Computed values

AcScWO6 (P312) by HSE06 hybrid DFT => calculated E_g 4.82 eV
ZrTiSb (P4/nmm, no. 129) by r2SCAN meta-GGA => ρλ product along [001] 32.29 10⁻¹⁶ Ω m²
Co2AlSi (Fm-3m), -0.8% biaxial strain in the (110) plane by r²SCAN+SOC => density of electronic states g(E) within roughly 0.2 eV on either side of the Fermi level 0.250 states/eV per atom, largest single-site spin moment (m_max) 0.712 μB, maximum absolute m_orb over all atomic sites 0.015 μB
Hf4AsC2S (P-6m2, no. 187) by DFT (PBEsol) => calculated E_g 0.00 eV
Ag6In (C2/m) by r2SCAN meta-GGA => density of electronic states g(E) within roughly 0.2 eV on either side of the Fermi level 0.266 states/eV per atom
Ru2RhAl3 (Cmmm) by r2SCAN meta-GGA => formation energy -0.90 eV/atom
CeSH (P63/mmc), on the lattice of CeSeH by MACE-MPA-0 (machine-learned potential) (remark: without LO-TO splitting) => highest-frequency Γ mode without LO–TO splitting 1024 cm^-1
BaCa3Se4 (P4/mmm), at 2 GPa by DFT (PBEsol) => frequency of the lowest Γ-point optical mode (negative values denote imaginary frequencies) 44.74 cm^-1, mean electronic dielectric constant ε_∞ 5.904, zero-frequency electronic refractive index (directional average) 2.430, n_e − n_o 0.003
InAlN2 (P3m1, no. 156), +0.5% uniaxial strain along [0001] by LAK => CBM effective mass 0.19 m_0
In2Al2AsSb3 (P-4m2) by r2SCAN meta-GGA => compression modulus 53 GPa
KMgCuS2 (P2/c, no. 13), at 4.5 GPa by HSE06 hybrid DFT => calculated E_g 3.18 eV
Ga7N2P2As3 (R3m), +1.5% biaxial strain in the (0001) plane, other dimensions held by AM05 => calculated E_g 0.00 eV
Nb3TiC2Sn2 (P3m1) by optB88-vdW => density of electronic states g(E) within roughly 0.2 eV on either side of the Fermi level 0.489 states/eV per atom
Sr4S3Se (Pm-3m, no. 221) by DFT (PBEsol) => C44 24.85 GPa, ν_VRH 0.233, longitudinal sound velocity v_l (polycrystalline) 4.889 km s⁻¹, v_t (polycrystal) 2.884 km s⁻¹, Debye temperature derived from elastic moduli 315.6 K
ZnNb2B6 (P6/mmm, no. 191) by HSEsol => density of electronic states g(E) within roughly 0.2 eV on either side of the Fermi level 0.154 states/eV per atom, Hill-averaged shear modulus G_H 205.3 GPa, polycrystalline Young's modulus (Hill) 493.3 GPa, C11 605.2 GPa, C12 135.6 GPa, C13 130.3 GPa
Ga2TeS (P63mc, no. 186), at 4 GPa by HSE06+D3 => average volume per atom 23.5 Å3/atom